Simulation summary

Mo(110)/monoclinic HfO2(010)/Mo(110) with an excess of 5.6 O atoms nm⁻², Mo atom (bonded to 2 O at 2.06 to 2.09 Å and 9 Mo at 2.64 to 3.48 Å; bonded to the added O; in the electrode's outer plane) at interstitial O (1.5 Å outside the electrode's outer plane) in a stack by PBEsol ΔSCF on r²SCAN geometries (remark: atoms' shifts narrowly missed their lab check; one small model of the interface) -> core-level Mo 3d binding-energy shift (relative to the same atom without the defect) 0.30 eV, initial-state part of the Mo 3d shift (relative to the same atom without the defect) 0.34 eV, final-state (screening) part of the Mo 3d shift (relative to the same atom without the defect) -0.04 eV
amorphous In-Ga-Zn oxide (In:Ga:Zn = 1:4:1), O atom (bonded to 1 In and 2 Ga; 3.20 Å from the defect) at an O vacancy (charge +2; the missing O was bonded to 3 Ga; nearest metals Ga at 2.4 Å, Ga at 2.8 Å, Ga at 2.9 Å, Ga at 3.2 Å and Ga at 3.3 Å) by r²SCAN (remark: not checked against measurements; a learned potential made the glass; includes a lasting rearrangement of the glass; without the cell's charged background, about 0.2 eV higher per unit of positive charge; with the core hole its sign may differ) -> initial-state O 1s binding-energy shift (relative to its element's mean in the defect-free film) -0.34 eV, initial-state O 1s binding-energy shift (relative to the same atom without the defect) -0.29 eV
(101) surface of α-cristobalite SiO2 with 4.9 Q³ silanols/nm², band of the Si-O stretch of OH bonded to Al and Si (one mode per cell) at the reacting site before the step Al-O-H* + Hf(NMe2)4 → Al-O-Hf(NMe2)3* + HNMe2 (earlier: AlMe3 monomer binds at O-H and loses Me as CH4, then H2O replaces the grafted group's Me with OH, releasing CH4 (twice)), 1.6 nm² per periodic cell by rev-vdW-DF2 (remark: such values missed their lab check in r2SCAN+rVV10; less sure, as it couples to atoms that were held) -> harmonic wavenumber 793 cm-1
amorphous indium gallium zinc oxide with an atomic ratio of In:Ga:Zn = 3:2:1, In atom (bonded to 6 O; 3.31 Å from the defect) at an O vacancy (charge 0; the missing O was bonded to 1 In, 1 Ga and 1 Zn; nearest metals In at 1.8 Å, Ga at 2.5 Å, Zn at 2.6 Å, Zn at 2.7 Å and In at 3.3 Å) by r²SCAN (remark: such values missed their lab check, which had only other elements; a learned potential made the glass; it may ionize in a larger cell; the sign means little, as η is near 1) -> quadrupole coupling C_Q of ¹¹⁵In 179 MHz, field-gradient asymmetry η 0.93